Calculated properties

HSE06 hybrid DFT gives ThHf2N4 (thorium hafnium nitride) (space group Pnma, #62) a calculated energy gap of 1.07 eV.
r2SCAN meta-GGA predicts that the Nb-Tc-Os compound Nb2TcOs (space group Fm-3m, #225) has a calculated energy gap of 0.00 eV.
DD-r²SCANH with spin-orbit coupling predicts that elpasolite Cs2NaYBr6 (space group Fm-3m) has a calculated energy gap of 7.03 eV.
PBE0 predicts that CuZr3(P2O7)4 (space group P1, #1) has a calculated energy gap of 2.20 eV.
HSE06 hybrid DFT gives chalcopyrite AgInS2 (space group I-42d, #122) a calculated energy gap of 1.47 eV. In experiments on it, the band gap is 1.9 eV (chalcopyrite).
HSE06 hybrid DFT gives In7Ga8Al16CrO48 (space group C2, #5) a calculated energy gap of 3.62 eV.
r2SCAN meta-GGA gives La2AlGe2 (lanthanum aluminum germanide) (space group C2/c, #15) a calculated energy gap of 0.00 eV.
r²SCANh gives Ag7CuCd16Al8S32 (space group I-42m, #121) a calculated energy gap of 2.06 eV.
HSE06 hybrid DFT predicts that Sr3CuAu2 (space group Pnma) has a calculated energy gap of 0.00 eV.
HSE06 hybrid DFT gives NaAl5Ti2O12 (space group Pbam) a calculated energy gap of 4.61 eV.
HSE06 hybrid DFT predicts that Ta2O5 (space group Pmmn) has a calculated energy gap of 3.85 eV. In the lab, Ta2O5 (phase not stated) shows a band gap of 3.9 eV.
r²SCAN0 gives Bi11SbF36 (space group C2, #5) (spin polarization neglected) a calculated energy gap of 7.18 eV.
DD-r²SCANH with spin-orbit coupling predicts that beta-Li3AsO4 has a calculated energy gap of 8.84 eV.
HSE06 hybrid DFT gives Ca3AlN3 (calcium aluminum nitride) (space group P21/c, #14) a calculated energy gap of 3.64 eV.
HSE06 with spin-orbit coupling gives YScSe2 (yttrium scandium selenide) (space group R3m, #160) a calculated energy gap of 0.00 eV.
HSE06 hybrid DFT predicts that Ga2O3 (space group Cc) has a calculated energy gap of 3.93 eV. Experiment gives Ga2O3 (C2/m) a band gap of 4.7 eV (approximate value).